Relaxed structures from a DFT study of Sb on Nb's site at the 1/2⟨111⟩ screw dislocation in Nb (Im-3m)

They can include metastable forms and reference structures, such as a clean host or a free molecule. Learned potentials proposed many of the starting structures, and made any amorphous part.

The defect in the dipole's cell (Nb404Sb), relaxed in PBEsol with the first 222 atoms held:
405
Lattice="20.0833 -20.8592 1.4861 20.0833 20.8592 -1.4861 0 0 8.5031" pbc="T T T"
Nb 20.99 17.399 -1.175
Nb 27.617 10.427 -0.593
Nb 15.645 8.146 -0.403
Nb 23.69 12.772 -0.394
Nb 19.699 5.807 -0.261
Nb 19.711 10.424 -0.332
Nb 19.703 15.042 -0.294
Nb 15.62 3.591 -0.241
Nb 6.013 5.881 -0.106
Nb 15.473 -1.025 0.122
Nb 10.142 3.651 0.221
Nb 10.147 8.156 0.206
Nb 4.822 -1.022 0.353
Nb 26.31 12.783 0.428
Nb 14.277 5.873 0.534
Nb 11.457 -8.085 0.644
Nb 11.462 -3.385 0.558
Nb 18.362 8.129 0.621
Nb 22.372 10.425 0.586
Nb 18.365 12.718 0.604
Nb 22.359 15.099 0.624
Nb 8.775 1.329 0.714
Nb 4.669 3.598 0.686
Nb 18.316 3.533 0.764
Nb 7.535 -5.726 0.917
Nb 14.212 1.311 0.86
Nb 8.76 5.883 1.038
Nb 18.024 -5.757 1.225
Nb 3.562 -3.392 1.203
Nb 7.447 -1.036 1.178
Nb 18.022 -15.104 1.255
Nb 22.016 -12.722 1.275
Nb 18.009 -10.43 1.293
Nb 14.088 -3.372 1.294
Nb 12.903 8.155 1.34
Nb 14.072 -8.076 1.438
Nb 25.001 10.426 1.438
Nb 3.401 1.272 1.47
Nb 12.898 3.611 1.486
Nb 17.011 10.423 1.508
Nb 24.991 15.132 1.475
Nb 17.003 5.857 1.586
Nb 21.045 8.102 1.573
Nb 21.047 12.747 1.558
Nb 10.149 -10.432 1.682
Nb 10.148 -5.739 1.67
Nb 10.145 -1.034 1.655
Nb 20.99 17.399 1.659
Nb 16.892 1.268 1.823
Nb 7.389 3.617 1.793
Nb 20.809 -19.681 2.008
Nb 6.207 -3.37 2.03
Nb 16.736 -3.391 2.119
Nb 12.847 -1.041 2.131
Nb 20.678 -15.047 2.173
Nb 20.67 -10.429 2.211
Nb 11.53 5.879 2.225
Nb 27.617 10.427 2.242
Nb 16.691 -12.777 2.273
Nb 24.733 -12.705 2.3
Nb 16.692 -8.084 2.259
Nb 2.158 -1.094 2.29
Nb 12.761 -5.727 2.421
Nb 6.077 1.315 2.434
Nb 15.645 8.146 2.431
Nb 23.69 12.772 2.44
Nb 12.764 -10.432 2.472
Nb 19.711 10.424 2.502
Nb 19.703 15.042 2.541
Nb 11.511 1.324 2.578
Nb 15.62 3.591 2.593
Nb 19.699 5.807 2.573
Nb 8.84 -8.084 2.707
Nb 6.013 5.881 2.729
Nb 8.831 -3.384 2.768
Nb 15.473 -1.025 2.956
Nb 10.147 8.156 3.04
Nb 19.392 -17.403 3.054
Nb 19.336 -8.107 3.14
Nb 10.142 3.651 3.055
Nb 23.371 -14.994 3.162
Nb 19.334 -12.752 3.156
Nb 15.388 -5.726 3.211
Nb 4.822 -1.022 3.187
Nb 15.38 -10.431 3.275
Nb 26.31 12.783 3.262
Nb 27.473 -12.699 3.39
Nb 11.462 -3.385 3.392
Nb 14.277 5.873 3.369
Nb 22.372 10.425 3.42
Nb 18.365 12.718 3.439
Nb 11.457 -8.085 3.478
Nb 8.775 1.329 3.548
Nb 4.669 3.598 3.52
Nb 18.362 8.129 3.456
Nb 22.359 15.099 3.459
Nb 18.316 3.533 3.599
Nb 14.212 1.311 3.694
Nb 7.535 -5.726 3.752
Nb 8.76 5.883 3.872
Nb 22.059 -17.322 4
Nb 3.562 -3.392 4.038
Nb 7.447 -1.036 4.012
Nb 18.022 -15.104 4.089
Nb 22.016 -12.722 4.109
Nb 18.009 -10.43 4.128
Nb 18.024 -5.757 4.059
Nb 14.088 -3.372 4.128
Nb 12.903 8.155 4.175
Nb 14.072 -8.076 4.272
Nb 3.401 1.272 4.305
Nb 12.898 3.611 4.321
Nb 17.011 10.423 4.342
Nb 25.001 10.426 4.272
Nb 24.991 15.132 4.309
Nb 17.003 5.857 4.421
Nb 21.044 8.102 4.407
Nb 21.047 12.747 4.392
Nb 10.149 -10.432 4.517
Nb 10.148 -5.739 4.504
Nb 10.145 -1.034 4.489
Nb 20.99 17.399 4.494
Nb 7.389 3.617 4.627
Nb 16.892 1.268 4.657
Nb 20.809 -19.681 4.843
Nb 6.207 -3.37 4.864
Nb 20.678 -15.047 5.007
Nb 20.67 -10.429 5.046
Nb 16.736 -3.391 4.953
Nb 12.847 -1.041 4.966
Nb 16.691 -12.777 5.107
Nb 24.733 -12.705 5.135
Nb 16.692 -8.084 5.093
Nb 2.158 -1.094 5.124
Nb 11.53 5.879 5.059
Nb 27.617 10.427 5.076
Nb 12.764 -10.432 5.306
Nb 12.761 -5.727 5.255
Nb 6.077 1.315 5.268
Nb 15.645 8.146 5.265
Nb 19.711 10.424 5.336
Nb 23.69 12.772 5.275
Nb 11.511 1.324 5.412
Nb 15.62 3.591 5.428
Nb 19.699 5.807 5.407
Nb 19.703 15.042 5.375
Nb 8.84 -8.084 5.541
Nb 8.831 -3.384 5.602
Nb 6.013 5.881 5.563
Nb 15.473 -1.025 5.79
Nb 19.392 -17.404 5.888
Nb 10.142 3.651 5.89
Nb 10.147 8.156 5.874
Nb 23.371 -14.994 5.996
Nb 19.334 -12.752 5.99
Nb 19.336 -8.107 5.975
Nb 15.388 -5.726 6.045
Nb 4.822 -1.022 6.022
Nb 15.38 -10.431 6.11
Nb 26.31 12.783 6.096
Nb 27.473 -12.699 6.225
Nb 11.462 -3.385 6.226
Nb 14.277 5.873 6.203
Nb 11.457 -8.085 6.313
Nb 18.362 8.129 6.29
Nb 22.372 10.425 6.254
Nb 18.365 12.718 6.273
Nb 22.359 15.099 6.293
Nb 8.775 1.329 6.382
Nb 18.316 3.533 6.433
Nb 4.669 3.598 6.355
Nb 14.212 1.311 6.529
Nb 7.535 -5.726 6.586
Nb 8.76 5.883 6.706
Nb 22.059 -17.322 6.834
Nb 7.447 -1.036 6.847
Nb 18.022 -15.104 6.923
Nb 22.016 -12.722 6.943
Nb 18.024 -5.757 6.894
Nb 3.562 -3.392 6.872
Nb 18.009 -10.43 6.962
Nb 14.088 -3.372 6.962
Nb 12.903 8.155 7.009
Nb 14.072 -8.075 7.106
Nb 3.401 1.272 7.139
Nb 25.001 10.426 7.107
Nb 24.991 15.132 7.143
Nb 12.898 3.611 7.155
Nb 21.045 8.102 7.242
Nb 17.011 10.423 7.177
Nb 21.047 12.747 7.226
Nb 10.148 -5.739 7.339
Nb 10.145 -1.034 7.324
Nb 17.003 5.857 7.255
Nb 10.149 -10.432 7.351
Nb 16.892 1.268 7.491
Nb 7.389 3.617 7.461
Nb 20.809 -19.681 7.677
Nb 6.207 -3.37 7.699
Nb 20.678 -15.047 7.841
Nb 16.736 -3.391 7.787
Nb 12.847 -1.041 7.8
Nb 16.691 -12.777 7.942
Nb 20.67 -10.429 7.88
Nb 16.692 -8.084 7.927
Nb 11.53 5.879 7.894
Nb 24.733 -12.705 7.969
Nb 2.158 -1.094 7.958
Nb 12.764 -10.432 8.14
Nb 12.761 -5.727 8.089
Nb 6.077 1.315 8.103
Nb 11.511 1.324 8.247
Nb 8.84 -8.084 8.375
Nb 8.831 -3.384 8.437
Nb 19.392 -17.403 8.723
Nb 23.371 -14.994 8.831
Nb 19.334 -12.752 8.824
Nb 19.336 -8.107 8.809
Nb 15.38 -10.431 8.944
Nb 15.388 -5.726 8.88
Nb 27.473 -12.699 9.059
Nb 22.059 -17.322 9.669
Nb 11.53 10.416 -0.649
Nb 23.688 8.085 -0.382
Nb 15.655 12.7 -0.419
Nb 34.169 3.358 -0.155
Nb 19.569 1.174 -0.069
Nb 19.57 19.677 -0.128
Nb 30.203 1.013 0.248
Nb 30.239 5.728 0.207
Nb 27.508 -3.682 0.446
Nb 36.974 -1.272 0.409
Nb 26.312 8.075 0.439
Nb 14.282 10.422 0.453
Nb 26.269 3.417 0.586
Nb 22.353 5.758 0.648
Nb 32.907 1.039 0.707
Nb 36.816 3.384 0.675
Nb 18.321 17.321 0.712
Nb 31.634 -5.909 0.847
Nb 22.242 1.085 0.853
Nb 26.201 -1.301 1.004
Nb 18.142 -1.096 1.015
Nb 32.848 5.718 0.956
Nb 22.079 -3.538 1.111
Nb 35.708 -3.596 1.191
Nb 31.603 -1.341 1.186
Nb 28.93 8.081 1.234
Nb 22.019 -8.131 1.259
Nb 28.919 3.368 1.305
Nb 12.918 12.686 1.333
Nb 14.073 -12.789 1.449
Nb 26.101 -10.432 1.43
Nb 26.093 -5.91 1.372
Nb 35.55 1.016 1.527
Nb 24.991 5.73 1.496
Nb 17.011 14.994 1.552
Nb 30.24 -8.181 1.687
Nb 30.277 -3.723 1.723
Nb 24.907 1.029 1.74
Nb 20.983 3.454 1.7
Nb 20.82 -1.189 1.939
Nb 31.552 3.381 1.945
Nb 34.378 -5.888 1.987
Nb 31.545 8.078 2.005
Nb 20.686 -5.811 2.141
Nb 24.791 -3.591 2.112
Nb 28.891 -1.362 2.14
Nb 11.531 10.418 2.185
Nb 24.736 -8.149 2.289
Nb 34.3 -1.318 2.288
Nb 27.629 5.732 2.288
Nb 38.221 1.09 2.425
Nb 15.655 12.699 2.415
Nb 28.854 -10.44 2.539
Nb 28.858 -5.913 2.514
Nb 23.687 8.086 2.451
Nb 27.534 1.045 2.555
Nb 23.632 3.396 2.584
Nb 34.172 3.362 2.682
Nb 19.573 19.676 2.707
Nb 19.57 1.173 2.764
Nb 32.997 -3.629 2.929
Nb 23.498 -1.272 2.878
Nb 19.399 -3.459 3.005
Nb 30.238 5.731 3.04
Nb 23.382 -5.849 3.134
Nb 30.215 1.023 3.076
Nb 15.389 -15.139 3.237
Nb 23.368 -10.427 3.208
Nb 36.979 -1.273 3.244
Nb 27.507 -3.621 3.255
Nb 26.311 8.078 3.273
Nb 14.284 10.418 3.288
Nb 27.481 -8.165 3.385
Nb 26.281 3.391 3.402
Nb 32.924 1.028 3.535
Nb 36.821 3.387 3.51
Nb 22.352 5.76 3.483
Nb 18.321 17.32 3.549
Nb 31.637 -5.909 3.692
Nb 22.24 1.092 3.686
Nb 26.18 -1.295 3.827
Nb 18.14 -1.096 3.849
Nb 32.848 5.72 3.796
Nb 22.078 -3.541 3.943
Nb 35.71 -3.597 4.03
Nb 31.589 -1.342 3.991
Nb 22.02 -8.13 4.095
Nb 28.915 3.392 4.147
Nb 28.928 8.079 4.067
Nb 26.11 -5.875 4.193
Nb 12.913 12.691 4.164
Nb 14.073 -12.788 4.284
Nb 26.1 -10.427 4.267
Nb 24.99 5.735 4.327
Nb 35.554 1.017 4.362
Nb 17.013 14.994 4.386
Nb 30.237 -8.175 4.518
Nb 30.246 -3.662 4.518
Nb 20.98 3.455 4.534
Nb 24.889 1.041 4.567
Nb 34.382 -5.88 4.822
Nb 20.815 -1.185 4.774
Nb 31.549 3.379 4.773
Nb 31.545 8.078 4.841
Nb 20.685 -5.81 4.973
Nb 24.785 -3.577 4.964
Nb 28.852 -1.291 4.953
Nb 11.53 10.418 5.019
Nb 24.736 -8.142 5.125
Nb 34.304 -1.316 5.115
Nb 27.621 5.733 5.124
Nb 15.652 12.701 5.249
Nb 28.858 -5.891 5.341
Nb 27.499 1.105 5.349
Nb 38.222 1.088 5.26
Nb 23.689 8.083 5.286
Nb 28.854 -10.435 5.373
Nb 23.63 3.402 5.417
Nb 34.17 3.359 5.516
Nb 19.572 19.677 5.542
Nb 19.567 1.175 5.6
Nb 23.465 -1.264 5.701
Nb 32.98 -3.612 5.772
Nb 19.398 -3.459 5.841
Nb 30.226 1.036 5.879
Nb 30.237 5.73 5.879
Nb 23.369 -10.425 6.041
Nb 23.384 -5.851 5.966
Nb 15.39 -15.14 6.072
Nb 27.514 -3.601 6.078
Nb 36.976 -1.273 6.083
Nb 26.313 8.078 6.107
Nb 14.283 10.42 6.12
Nb 27.475 -8.159 6.219
Nb 26.28 3.389 6.248
Nb 36.816 3.385 6.345
Nb 22.351 5.758 6.316
Nb 32.925 1.009 6.362
Nb 18.321 17.32 6.383
Nb 31.653 -5.933 6.508
Nb 22.237 1.09 6.525
Nb 26.137 -1.266 6.64
Nb 32.848 5.716 6.63
Nb 18.141 -1.096 6.684
Nb 22.074 -3.538 6.782
Nb 31.569 -1.346 6.822
Nb 22.018 -8.131 6.928
Nb 35.707 -3.594 6.863
Nb 28.93 8.081 6.903
Nb 26.116 -5.859 7.027
Nb 28.912 3.382 6.989
Nb 12.917 12.684 7.007
Nb 14.073 -12.79 7.118
Nb 26.1 -10.429 7.099
Nb 35.549 1.017 7.199
Nb 24.988 5.734 7.157
Nb 17.012 14.994 7.22
Nb 30.237 -8.177 7.354
Nb 30.264 -3.723 7.36
Nb 24.893 1.053 7.409
Nb 20.981 3.454 7.37
Nb 20.815 -1.188 7.616
Nb 31.542 3.362 7.614
Nb 34.38 -5.886 7.656
Nb 31.544 8.078 7.674
Nb 20.686 -5.81 7.809
Nb 24.775 -3.59 7.79
Sb 28.813 -1.359 7.797
Nb 24.734 -8.149 7.949
Nb 34.282 -1.317 7.95
Nb 27.624 5.735 7.958
Nb 38.221 1.088 8.093
Nb 28.854 -10.439 8.206
Nb 28.87 -5.915 8.176
Nb 27.496 1.088 8.212
Nb 23.633 3.396 8.252
Nb 23.515 -1.273 8.546
Nb 32.988 -3.627 8.591
Nb 19.397 -3.46 8.675
Nb 23.381 -5.856 8.798
Nb 15.389 -15.14 8.907
Nb 23.369 -10.426 8.876
Nb 27.478 -8.168 9.049

The defect in the dipole's cell (Nb404Sb), relaxed in PBEsol with the first 222 atoms held:
405
Lattice="20.0833 -20.8592 1.4861 20.0833 20.8592 -1.4861 0 0 8.5031" pbc="T T T"
Nb 20.99 17.399 -1.175
Nb 11.526 10.426 -0.655
Nb 15.645 8.146 -0.403
Nb 15.648 12.7 -0.422
Nb 23.69 12.772 -0.394
Nb 19.711 10.424 -0.332
Nb 19.703 15.042 -0.294
Nb 15.62 3.591 -0.241
Nb 6.013 5.881 -0.106
Nb 19.572 19.676 -0.13
Nb 15.473 -1.025 0.122
Nb 10.142 3.651 0.221
Nb 10.147 8.156 0.206
Nb 4.822 -1.022 0.353
Nb 26.31 12.783 0.428
Nb 14.277 5.873 0.534
Nb 14.278 10.423 0.451
Nb 11.457 -8.085 0.644
Nb 11.462 -3.385 0.558
Nb 18.362 8.129 0.621
Nb 18.365 12.718 0.604
Nb 22.359 15.099 0.624
Nb 8.775 1.329 0.714
Nb 4.669 3.598 0.686
Nb 18.322 17.317 0.713
Nb 7.535 -5.726 0.917
Nb 14.212 1.311 0.86
Nb 8.76 5.883 1.038
Nb 18.024 -5.757 1.225
Nb 3.562 -3.392 1.203
Nb 7.447 -1.036 1.178
Nb 18.022 -15.104 1.255
Nb 22.016 -12.722 1.275
Nb 18.009 -10.43 1.293
Nb 14.088 -3.372 1.294
Nb 12.903 8.155 1.34
Nb 26.103 -10.428 1.428
Nb 14.072 -8.076 1.438
Nb 3.401 1.272 1.47
Nb 12.898 3.611 1.486
Nb 17.011 10.423 1.508
Nb 24.991 15.132 1.475
Nb 17.003 5.857 1.586
Nb 21.047 12.747 1.558
Nb 17.01 14.989 1.551
Nb 10.148 -5.739 1.67
Nb 10.145 -1.034 1.655
Nb 20.99 17.399 1.659
Nb 7.389 3.617 1.793
Nb 20.809 -19.681 2.008
Nb 6.207 -3.37 2.03
Nb 16.736 -3.391 2.119
Nb 12.847 -1.041 2.131
Nb 20.678 -15.047 2.173
Nb 20.67 -10.429 2.211
Nb 11.53 5.879 2.225
Nb 11.526 10.426 2.18
Nb 16.691 -12.777 2.273
Nb 24.733 -12.705 2.3
Nb 16.692 -8.084 2.259
Nb 2.158 -1.094 2.29
Nb 12.761 -5.727 2.421
Nb 6.077 1.315 2.434
Nb 15.645 8.146 2.431
Nb 15.648 12.7 2.413
Nb 23.69 12.772 2.44
Nb 28.855 -10.43 2.534
Nb 19.711 10.424 2.502
Nb 19.703 15.042 2.541
Nb 11.511 1.324 2.578
Nb 15.62 3.591 2.593
Nb 8.84 -8.084 2.707
Nb 6.013 5.881 2.729
Nb 19.572 19.676 2.705
Nb 8.831 -3.384 2.768
Nb 15.473 -1.025 2.956
Nb 10.147 8.156 3.04
Nb 19.392 -17.403 3.054
Nb 19.336 -8.107 3.14
Nb 10.142 3.651 3.055
Nb 23.371 -14.994 3.162
Nb 19.334 -12.752 3.156
Nb 23.37 -10.428 3.205
Nb 15.388 -5.726 3.211
Nb 4.822 -1.022 3.187
Nb 15.38 -10.431 3.275
Nb 14.278 10.423 3.285
Nb 26.31 12.783 3.262
Nb 27.473 -12.699 3.39
Nb 11.462 -3.385 3.392
Nb 14.277 5.873 3.369
Nb 18.365 12.718 3.439
Nb 11.457 -8.085 3.478
Nb 8.775 1.329 3.548
Nb 4.669 3.598 3.52
Nb 18.362 8.129 3.456
Nb 22.359 15.099 3.459
Nb 18.322 17.317 3.547
Nb 14.212 1.311 3.694
Nb 7.535 -5.726 3.752
Nb 8.76 5.883 3.872
Nb 22.059 -17.322 4
Nb 3.562 -3.392 4.038
Nb 7.447 -1.036 4.012
Nb 18.022 -15.104 4.089
Nb 22.016 -12.722 4.109
Nb 18.009 -10.43 4.128
Nb 18.024 -5.757 4.059
Nb 14.088 -3.372 4.128
Nb 12.903 8.155 4.175
Nb 26.103 -10.428 4.262
Nb 14.072 -8.076 4.272
Nb 3.401 1.272 4.305
Nb 12.898 3.611 4.321
Nb 17.011 10.423 4.342
Nb 24.991 15.132 4.309
Nb 17.003 5.857 4.421
Nb 21.047 12.747 4.392
Nb 17.01 14.989 4.386
Nb 10.148 -5.739 4.504
Nb 10.145 -1.034 4.489
Nb 20.99 17.399 4.494
Nb 7.389 3.617 4.627
Nb 20.809 -19.681 4.843
Nb 6.207 -3.37 4.864
Nb 20.678 -15.047 5.007
Nb 20.67 -10.429 5.046
Nb 16.736 -3.391 4.953
Nb 12.847 -1.041 4.966
Nb 11.526 10.426 5.014
Nb 16.691 -12.777 5.107
Nb 24.733 -12.705 5.135
Nb 16.692 -8.084 5.093
Nb 2.158 -1.094 5.124
Nb 11.53 5.879 5.059
Nb 15.648 12.7 5.247
Nb 12.761 -5.727 5.255
Nb 6.077 1.315 5.268
Nb 15.645 8.146 5.265
Nb 19.711 10.424 5.336
Nb 23.69 12.772 5.275
Nb 28.855 -10.43 5.368
Nb 11.511 1.324 5.412
Nb 15.62 3.591 5.428
Nb 19.703 15.042 5.375
Nb 8.84 -8.084 5.541
Nb 19.572 19.676 5.539
Nb 8.831 -3.384 5.602
Nb 6.013 5.881 5.563
Nb 15.473 -1.025 5.79
Nb 19.392 -17.404 5.888
Nb 10.142 3.651 5.89
Nb 10.147 8.156 5.874
Nb 23.371 -14.994 5.996
Nb 19.334 -12.752 5.99
Nb 23.37 -10.427 6.039
Nb 19.336 -8.107 5.975
Nb 15.388 -5.726 6.045
Nb 4.822 -1.022 6.022
Nb 15.38 -10.431 6.11
Nb 14.278 10.423 6.12
Nb 26.31 12.783 6.096
Nb 27.473 -12.699 6.225
Nb 11.462 -3.385 6.226
Nb 14.277 5.873 6.203
Nb 11.457 -8.085 6.313
Nb 18.362 8.129 6.29
Nb 18.365 12.718 6.273
Nb 22.359 15.099 6.293
Nb 8.775 1.329 6.382
Nb 4.669 3.598 6.355
Nb 18.322 17.317 6.382
Nb 14.212 1.311 6.529
Nb 7.535 -5.726 6.586
Nb 8.76 5.883 6.706
Nb 22.059 -17.322 6.834
Nb 7.447 -1.036 6.847
Nb 18.022 -15.104 6.923
Nb 22.016 -12.722 6.943
Nb 18.024 -5.757 6.894
Nb 3.562 -3.392 6.872
Nb 18.009 -10.43 6.962
Nb 14.088 -3.372 6.962
Nb 12.903 8.155 7.009
Nb 26.103 -10.428 7.097
Nb 14.072 -8.075 7.106
Nb 3.401 1.272 7.139
Nb 24.991 15.132 7.143
Nb 12.898 3.611 7.155
Nb 17.011 10.423 7.177
Nb 21.047 12.747 7.226
Nb 17.01 14.989 7.22
Nb 10.148 -5.739 7.339
Nb 10.145 -1.034 7.324
Nb 17.003 5.857 7.255
Nb 7.389 3.617 7.461
Nb 20.809 -19.681 7.677
Nb 6.207 -3.37 7.699
Nb 20.678 -15.047 7.841
Nb 16.736 -3.391 7.787
Nb 12.847 -1.041 7.8
Nb 16.691 -12.777 7.942
Nb 20.67 -10.429 7.88
Nb 16.692 -8.084 7.927
Nb 11.53 5.879 7.894
Nb 24.733 -12.705 7.969
Nb 2.158 -1.094 7.958
Nb 12.761 -5.727 8.089
Nb 6.077 1.315 8.103
Nb 28.855 -10.43 8.202
Nb 11.511 1.324 8.247
Nb 8.84 -8.084 8.375
Nb 8.831 -3.384 8.437
Nb 19.392 -17.403 8.723
Nb 23.371 -14.994 8.831
Nb 19.334 -12.752 8.824
Nb 19.336 -8.107 8.809
Nb 15.38 -10.431 8.944
Nb 23.37 -10.427 8.874
Nb 15.388 -5.726 8.88
Nb 27.473 -12.699 9.059
Nb 22.059 -17.322 9.669
Nb 27.621 10.426 -0.589
Nb 23.685 8.095 -0.387
Nb 19.688 5.814 -0.263
Nb 23.595 3.417 -0.242
Nb 34.173 3.368 -0.161
Nb 19.555 1.174 -0.06
Nb 30.253 1.009 0.127
Nb 30.206 5.695 0.197
Nb 27.499 -3.6 0.421
Nb 36.986 -1.275 0.406
Nb 26.313 8.08 0.446
Nb 26.185 3.467 0.622
Nb 22.373 10.429 0.587
Nb 32.961 1.026 0.706
Nb 36.822 3.39 0.673
Nb 22.337 5.765 0.652
Nb 18.305 3.533 0.765
Nb 31.622 -5.894 0.853
Nb 22.23 1.091 0.857
Nb 18.134 -1.1 1.016
Nb 32.831 5.71 0.953
Nb 22.074 -3.53 1.111
Nb 26.201 -1.318 1.079
Nb 35.724 -3.608 1.193
Nb 31.631 -1.315 1.17
Nb 28.924 8.066 1.232
Nb 22.022 -8.13 1.26
Nb 26.106 -5.864 1.348
Nb 28.886 3.322 1.285
Nb 12.908 12.692 1.322
Nb 14.066 -12.791 1.449
Nb 25.007 10.429 1.438
Nb 35.562 1.021 1.52
Nb 24.963 5.775 1.527
Nb 21.04 8.109 1.571
Nb 10.15 -10.438 1.681
Nb 30.232 -8.165 1.677
Nb 30.259 -3.668 1.659
Nb 24.89 1.051 1.743
Nb 20.966 3.457 1.704
Nb 16.887 1.265 1.823
Nb 20.808 -1.189 1.937
Nb 31.534 3.365 1.921
Nb 34.372 -5.889 1.986
Nb 31.536 8.064 2.001
Nb 20.689 -5.811 2.141
Nb 24.764 -3.589 2.139
Nb 27.623 10.428 2.246
Nb 24.737 -8.145 2.284
Nb 28.946 -1.424 2.285
Nb 34.323 -1.328 2.28
Nb 27.616 5.698 2.291
Nb 38.228 1.092 2.422
Nb 12.763 -10.437 2.47
Nb 28.852 -5.892 2.5
Nb 23.689 8.086 2.457
Nb 27.56 0.993 2.579
Nb 23.626 3.396 2.598
Nb 19.689 5.813 2.574
Nb 34.176 3.368 2.675
Nb 19.565 1.171 2.764
Nb 33.007 -3.631 2.923
Nb 23.505 -1.254 2.876
Nb 19.398 -3.462 3.005
Nb 30.279 1.009 2.971
Nb 30.224 5.714 3.032
Nb 23.384 -5.852 3.13
Nb 15.386 -15.137 3.235
Nb 36.992 -1.274 3.241
Nb 27.491 -3.619 3.258
Nb 26.321 8.078 3.286
Nb 27.476 -8.162 3.377
Nb 26.28 3.358 3.436
Nb 22.373 10.432 3.42
Nb 32.944 1.023 3.53
Nb 36.825 3.392 3.507
Nb 22.344 5.759 3.492
Nb 18.309 3.532 3.598
Nb 31.625 -5.9 3.686
Nb 22.231 1.086 3.688
Nb 18.139 -1.098 3.85
Nb 32.837 5.713 3.791
Nb 26.195 -1.298 3.891
Nb 35.719 -3.607 4.027
Nb 22.078 -3.527 3.951
Nb 31.649 -1.353 4.013
Nb 22.02 -8.132 4.095
Nb 28.916 3.351 4.12
Nb 28.923 8.064 4.065
Nb 26.108 -5.866 4.185
Nb 12.908 12.689 4.159
Nb 14.066 -12.792 4.282
Nb 24.991 5.733 4.341
Nb 25.006 10.428 4.274
Nb 35.571 1.021 4.351
Nb 21.043 8.11 4.405
Nb 10.151 -10.439 4.514
Nb 30.233 -8.166 4.512
Nb 30.254 -3.661 4.499
Nb 20.975 3.463 4.532
Nb 24.91 1.038 4.571
Nb 16.886 1.265 4.655
Nb 34.374 -5.897 4.821
Nb 20.811 -1.197 4.766
Nb 31.554 3.377 4.754
Nb 31.536 8.072 4.839
Nb 20.69 -5.811 4.976
Nb 24.777 -3.575 4.966
Nb 24.737 -8.143 5.121
Nb 28.913 -1.36 5.073
Nb 34.32 -1.327 5.115
Nb 27.611 5.701 5.138
Nb 27.622 10.425 5.078
Nb 12.763 -10.435 5.304
Nb 28.85 -5.886 5.332
Nb 38.226 1.09 5.259
Nb 23.692 8.087 5.29
Nb 27.585 1.036 5.413
Nb 23.628 3.401 5.42
Nb 19.69 5.815 5.405
Nb 34.182 3.368 5.507
Nb 19.564 1.176 5.598
Nb 23.511 -1.257 5.723
Nb 33.009 -3.634 5.759
Nb 19.396 -3.465 5.838
Nb 30.355 1.011 5.758
Nb 30.23 5.731 5.86
Nb 23.389 -5.848 5.967
Nb 15.391 -15.134 6.07
Nb 27.49 -3.593 6.091
Nb 36.985 -1.277 6.076
Nb 26.312 8.076 6.116
Nb 27.476 -8.155 6.211
Nb 26.259 3.372 6.265
Nb 36.824 3.393 6.342
Nb 22.344 5.77 6.319
Nb 22.373 10.43 6.254
Nb 32.955 1.021 6.369
Nb 18.308 3.534 6.433
Nb 31.621 -5.892 6.517
Nb 22.177 1.092 6.499
Nb 32.836 5.714 6.628
Nb 26.202 -1.251 6.723
Nb 18.14 -1.099 6.684
Nb 22.079 -3.531 6.784
Nb 22.023 -8.13 6.929
Nb 35.723 -3.61 6.863
Nb 31.609 -1.357 6.859
Nb 28.939 3.354 6.934
Nb 28.923 8.069 6.905
Nb 26.108 -5.857 7.022
Nb 12.909 12.689 6.992
Nb 14.067 -12.791 7.119
Nb 25.005 10.434 7.106
Nb 35.566 1.021 7.184
Nb 24.985 5.731 7.173
Nb 21.04 8.111 7.239
Nb 30.233 -8.163 7.346
Nb 30.259 -3.674 7.324
Nb 10.151 -10.438 7.351
Nb 24.762 1.071 7.381
Nb 20.965 3.466 7.372
Nb 16.889 1.264 7.489
Nb 20.804 -1.191 7.607
Nb 31.547 3.362 7.589
Nb 34.371 -5.891 7.656
Nb 31.535 8.068 7.677
Nb 20.689 -5.811 7.81
Nb 24.782 -3.546 7.8
Nb 28.895 -1.333 7.918
Nb 34.316 -1.327 7.949
Nb 24.737 -8.143 7.954
Nb 27.6 5.718 7.967
Nb 12.763 -10.436 8.138
Nb 38.228 1.09 8.092
Nb 28.849 -5.883 8.168
Sb 27.423 1.103 8.249
Nb 33.005 -3.628 8.592
Nb 23.483 -1.251 8.552
Nb 19.396 -3.461 8.673
Nb 23.385 -5.849 8.794
Nb 15.388 -15.135 8.905
Nb 27.476 -8.159 9.044
